Computed values

r2SCAN predicts that NaAsP2S6 (space group R3, no. 146) has a volume per atom of 23.2 Å³ per atom.